[harmonic transition-state theory on RPBE//rev-vdW-DF2] decomposition of surface-bound CHNH2 to surface-bound CNH2 and hydrogen adatom on Ru(10-15): log10 of the forward rate constant in s⁻¹ (200 °C) = 9.1, log10 of the forward rate constant in s⁻¹ (300 °C) = 9.7, log10 of the forward rate constant in s⁻¹ (400 °C) = 10.2, log10 of the backward rate constant in s⁻¹ (300 °C, per site at unit coverages) = 5.4
[GGA-PBEsol] anatase-phase TiO2 with 2 B substituted for Ti and 1 O atom removed in a cell of 12 formula units, space group P1, fully optimized lattice, most stable atomic arrangement found, axes referred to ideal anatase with a ≤ b (remark: the same calculation in PBEsol on the r2SCAN+rVV10 structure missed its lab check): optical permittivity along a = 5.72, optical permittivity along b = 5.63, optical permittivity along c = 5.34
[r²SCAN] Nb,N-codoped polar orthorhombic Hf0.5Zr0.5O2 (Pca2₁) with Nb on 12.5% of cation sites and N on 6.25% of anion sites, 0 GPa, Hf14Zr14Nb4O60N4 quasirandom supercell, single configuration (remark: not checked against measurements): Hill bulk modulus = 209 GPa, Hill shear modulus = 111 GPa
[ωB97M-V//ωB97X-D3(BJ)] gas-phase dissociation InHMeCl⁺ → InHMe + Cl⁺ (remark: not checked against measurements): dissociation energy at 0 K = 7.97 eV
[harmonic transition-state theory on RPBE//rev-vdW-DF2] RuCl3(a) → RuCl2(a) + Cl(a) on the (110) face of CsCl-prototype RuSi terminated by both Ru and Si (remark: the saddle has no imaginary mode on a rigid slab): log10 of the forward rate constant in s⁻¹ (200 °C) = 7.8, log10 of the forward rate constant in s⁻¹ (300 °C) = 8.7, log10 of the forward rate constant in s⁻¹ (400 °C) = 9.4, log10 of the backward rate constant in s⁻¹ (300 °C, per site at unit coverages) = 7.4
[RPBE on rescaled r2SCAN geometries] cubic copper (Fm-3m, #225), pair of substitutional titanium (replacing copper) and interstitial boron atoms, 108-atom host supercell (remark: not checked against measurements; the lone B has another site of nearly the same energy): binding energy (of the most stable configuration found, positive if they attract) = 0.244 eV
[r2SCAN+rVV10] isolated Pd adatom on H-passivated Si(111) with one H per top-layer Si atom: distance to the nearest H atom (at the easiest hop's saddle) = 2.18 Å, height above the clean surface's outermost atom (at the easiest hop's saddle) = -0.50 Å, magnitude of its Hirshfeld spin moment (at the easiest hop's saddle) = 0.00 μB
[B2GP-PLYP-D3(BJ)//ωB97X-D3(BJ)] gas-phase dissociation InMe2(SMe) → InMe(SMe) + CH3 (remark: not checked against measurements): bond dissociation energy at 0 K = 2.58 eV
[HSE] rhombohedral germanium monotelluride, bismuth at the germanium position (remark: a further charge may be stable; this method missed its lab check): highest stable charge = 1 e, lowest stable charge = 0.00 e
[LAK on r2SCAN geometries] a-InGaZnO4, In atom (neighbours O at 2.06, 2.10, 2.13, 2.18 and 2.21 Å; nearest metal Zn at 3.09 Å; 2.35 Å from the defect) at an O vacancy (charge +1; the missing O was bonded to 2 In, 1 Ga and 1 Zn; nearest metals Zn at 2.2 Å, In at 2.3 Å, In at 2.3 Å, Ga at 2.5 Å and Zn at 3.3 Å) (remark: a learned potential made the glass; the structure isn't a minimum in HSE06; it may ionize in a larger cell; this form is never the stable one in HSE06): net s spin on the atom (in its PAW sphere) = 0.003 electrons, net p spin on the atom (in its PAW sphere) = -0.002 electrons, net d spin on the atom (in its PAW sphere) = 0.000 electrons
[ωB97X-D3(BJ)] gaseous Mo(PF3)5⁻, doublet, anion of: pentakis(trifluorophosphine)molybdenum: zero-point energy = 1.442 eV
[ωB97M-V//r2SCAN+rVV10] benzene adsorbed on fluorinated monoclinic HfO2(-111), with 18.3 F per nm², coverage 0.76 per nm², intact (remark: not checked against measurements; the surface is metastable, as it has a lower form): adsorption energy (negative if bound) = -0.61 eV
[r²SCAN] S occupying Ni sites at the coincidence-lattice interface of NiAl(110) against Ta-terminated TaN(0001) (WC structure), substitution at the most open Ni site, coverage one solute per 1.51 nm², 13 and 20 surface cells matched, relative rotation 16.1°, TaN strained 1.5% and -0.6% (remark: not checked against measurements; an idealized interface, with no sites tried inside the TaN): segregation energy from a substitutional site in bulk NiAl (negative if bound) = -1.71 eV
[r2SCAN+rVV10 on rescaled rev-vdW-DF2 geometries] As in place of one Sc atom 4.8 Å below the Sc-terminated ScSi(010) surface, axes c < a < b (remark: the same calculation in rev-vdW-DF2 missed its lab check on pure metals): substitution energy (As taken from gaseous AsH3 minus 3/2 H2, Sc returned to solid Sc) = 2.53 eV
[HSE] wurtzite-type GaN with scandium substituted on 66.7% of the cation sites, fully relaxed, single Sc32Ga16N48 SQS, single domain (remark: not checked against measurements): elastic constant C11 = 264 GPa, elastic constant C12 = 174 GPa, elastic constant C13 = 121 GPa, elastic constant C33 = 148 GPa, elastic constant C44 = 124 GPa
[r2SCAN-D4//ωB97X-D3(BJ)] Co(OH) + F⁻ channel of DEA to gaseous CoF(OH) (remark: not checked against measurements): thermochemical threshold energy at 0 K = 2.13 eV